Computed values

When SrHf3S6 (C2/m) is calculated with DFT-r2SCAN, the transport spin polarisation Pt (negative for minority spin) is 0.0 %.
When Ba2Sr3Ge3 (I4cm) is calculated with DFT-r2SCAN, the transport spin polarisation Pt (negative for minority spin) is 0.0 %, the minimum plasma energy ħω_p over all directions is 0.56 eV, the largest principal plasma frequency is 0.73 eV, the resistivity scaling figure of merit ρ0 × λ is 269.3 10⁻¹⁶ Ω m², the minimum ρλ over the transport axes is 218.7 10⁻¹⁶ Ω m² and the ρλ figure of merit along the least favorable axis is 501.0 10⁻¹⁶ Ω m².
When Dy2Sc3S6 (C2/m) is calculated with DFT-r2SCAN, the transport spin polarisation Pt (negative for minority spin) is 0.0 %.
We ran DFT-PBEsol on Li3PdH3 (P4/mmm) and found that its transport spin polarisation Pt (negative for minority spin) is 0.0 %.
When Y2Tl5O2 (I4/mmm) is calculated with r2SCAN+rVV10, the transport spin polarisation Pt (negative for minority spin) is 0.0 %, the RMS Fermi velocity vF,rms is 7.70 10⁵ m/s, the minimum plasma energy ħω_p over all directions is 1.97 eV, the resistivity scaling figure of merit ρ0 × λ is 16.4 10⁻¹⁶ Ω m², the minimum ρλ over the transport axes is 12.0 10⁻¹⁶ Ω m² and the ρλ figure of merit along the least favorable axis is 65.2 10⁻¹⁶ Ω m².
We ran DFT-PBEsol on CuZr3Te6 (P21/m) and found that its transport spin polarisation Pt (negative for minority spin) is 0.0 %.
We ran DFT-PBEsol on CsRh3PbS2 (R-3m) and found that its transport spin polarisation Pt (negative for minority spin) is 0.0 % and its middle plasma frequency divided by the lowest is 4.5.
We ran DFT-r2SCAN on CuW3O9 (P4/mmm) and found that its transport spin polarisation Pt (negative for minority spin) is 8 %, its minimum plasma energy ħω_p over all directions is 3.88 eV, its largest principal plasma frequency is 4.20 eV, its resistivity scaling figure of merit ρ0 × λ is 19.7 10⁻¹⁶ Ω m², its minimum ρλ over the transport axes is 18.9 10⁻¹⁶ Ω m² and its ρλ figure of merit along the least favorable axis is 21.4 10⁻¹⁶ Ω m².
When HfTaB2P (P3m1) is calculated with DFT-r2SCAN, the transport spin polarisation Pt (negative for minority spin) is 0.0 %.
We ran DFT-r2SCAN on ZrAuAl (Pnma) and found that its transport spin polarisation Pt (negative for minority spin) is 12 %, its minimum plasma energy ħω_p over all directions is 2.78 eV, its largest principal plasma frequency is 3.58 eV, its resistivity scaling figure of merit ρ0 × λ is 20.8 10⁻¹⁶ Ω m², its minimum ρλ over the transport axes is 16.5 10⁻¹⁶ Ω m² and its ρλ figure of merit along the least favorable axis is 25.2 10⁻¹⁶ Ω m².
We ran DFT-r2SCAN on YReC2 (P63/mmc) and found that its transport spin polarisation Pt (negative for minority spin) is 0.0 %, its minimum plasma energy ħω_p over all directions is 0.29 eV, its largest principal plasma frequency is 3.22 eV, its resistivity scaling figure of merit ρ0 × λ is 45.8 10⁻¹⁶ Ω m², its minimum ρλ over the transport axes is 30.6 10⁻¹⁶ Ω m² and its electron group velocity at the Fermi surface is 6.31 10⁵ m/s.
When Nb5Sb4 (I4/m) is calculated with DFT-r2SCAN, the transport spin polarisation Pt (negative for minority spin) is 0.0 %, the minimum plasma energy ħω_p over all directions is 2.53 eV, the largest principal plasma frequency is 2.98 eV, the resistivity scaling figure of merit ρ0 × λ is 25.6 10⁻¹⁶ Ω m², the minimum ρλ over the transport axes is 20.2 10⁻¹⁶ Ω m² and the ρλ figure of merit along the least favorable axis is 29.5 10⁻¹⁶ Ω m².
We ran DFT-r2SCAN on IrIn3 (P42/mnm) and found that its transport spin polarisation Pt (negative for minority spin) is 0.0 %, its minimum plasma energy ħω_p over all directions is 2.03 eV, its largest principal plasma frequency is 2.27 eV, its resistivity scaling figure of merit ρ0 × λ is 51.2 10⁻¹⁶ Ω m², its minimum ρλ over the transport axes is 43.1 10⁻¹⁶ Ω m² and its ρλ figure of merit along the least favorable axis is 56.5 10⁻¹⁶ Ω m².
We ran r2SCAN+rVV10 on LaCu3PO (P4/nmm) and found that its transport spin polarisation Pt (negative for minority spin) is 0.0 %, its RMS Fermi velocity vF,rms is 4.94 10⁵ m/s, its minimum plasma energy ħω_p over all directions is 0.40 eV, its resistivity scaling figure of merit ρ0 × λ is 23.3 10⁻¹⁶ Ω m², its minimum ρλ over the transport axes is 15.8 10⁻¹⁶ Ω m² and its ρλ figure of merit along the least favorable axis is 538.2 10⁻¹⁶ Ω m².
When BaPd2Bi2 (P4/nmm) is calculated with DFT-r2SCAN, the transport spin polarisation Pt (negative for minority spin) is 0.0 %, the minimum plasma energy ħω_p over all directions is 1.77 eV, the largest principal plasma frequency is 4.67 eV, the resistivity scaling figure of merit ρ0 × λ is 18.3 10⁻¹⁶ Ω m², the minimum ρλ over the transport axes is 13.3 10⁻¹⁶ Ω m² and the ρλ figure of merit along the least favorable axis is 69.9 10⁻¹⁶ Ω m².
When TiVGa (Cmcm) is calculated with DFT-PBE, the transport spin polarisation Pt (negative for minority spin) is 0.0 %.
We ran r2SCAN+rVV10 on AcCuBi2 (P4/nmm) and found that its transport spin polarisation Pt (negative for minority spin) is 0.0 %, its RMS Fermi velocity vF,rms is 10.13 10⁵ m/s, its minimum plasma energy ħω_p over all directions is 1.91 eV, its resistivity scaling figure of merit ρ0 × λ is 22.3 10⁻¹⁶ Ω m², its minimum ρλ over the transport axes is 16.5 10⁻¹⁶ Ω m² and its ρλ figure of merit along the least favorable axis is 76.9 10⁻¹⁶ Ω m².
We ran DFT-r2SCAN on CaTc4P2 (Cmmm) and found that its transport spin polarisation Pt (negative for minority spin) is 0.0 %.
When NaHgZn4 (P-6m2) is calculated with DFT-r2SCAN, the transport spin polarisation Pt (negative for minority spin) is 0.0 %, the minimum plasma energy ħω_p over all directions is 5.53 eV, the largest principal plasma frequency is 7.39 eV, the resistivity scaling figure of merit ρ0 × λ is 14.1 10⁻¹⁶ Ω m², the minimum ρλ over the transport axes is 11.1 10⁻¹⁶ Ω m² and the ρλ figure of merit along the least favorable axis is 16.3 10⁻¹⁶ Ω m².
We ran DFT-r2SCAN on Lu3Ni2Ir4B3 (C222) and found that its transport spin polarisation Pt (negative for minority spin) is 0.0 %, its minimum plasma energy ħω_p over all directions is 2.09 eV, its largest principal plasma frequency is 3.18 eV, its resistivity scaling figure of merit ρ0 × λ is 21.3 10⁻¹⁶ Ω m², its minimum ρλ over the transport axes is 14.3 10⁻¹⁶ Ω m² and its ρλ figure of merit along the least favorable axis is 31.3 10⁻¹⁶ Ω m².
We ran DFT-r2SCAN on NaCu2S2 (P-3m1) and found that its transport spin polarisation Pt (negative for minority spin) is 0.0 %.
We ran r2SCAN+rVV10 on Pt2SbTe (R3m) and found that its transport spin polarisation Pt (negative for minority spin) is 0.0 %, its RMS Fermi velocity vF,rms is 9.49 10⁵ m/s, its minimum plasma energy ħω_p over all directions is 4.89 eV, its resistivity scaling figure of merit ρ0 × λ is 11.4 10⁻¹⁶ Ω m², its minimum ρλ over the transport axes is 9.5 10⁻¹⁶ Ω m² and its ρλ figure of merit along the least favorable axis is 19.4 10⁻¹⁶ Ω m².
We ran DFT-r2SCAN on Ca5Ga6As2 (R-3m) and found that its transport spin polarisation Pt (negative for minority spin) is 0.0 %, its minimum plasma energy ħω_p over all directions is 0.27 eV, its largest principal plasma frequency is 1.69 eV, its resistivity scaling figure of merit ρ0 × λ is 131.9 10⁻¹⁶ Ω m², its minimum ρλ over the transport axes is 89.1 10⁻¹⁶ Ω m² and its RMS Fermi velocity vF,rms is 4.68 10⁵ m/s.
When antiperovskite Y3InC is calculated with DFT-r2SCAN, the transport spin polarisation Pt (negative for minority spin) is 0.0 %.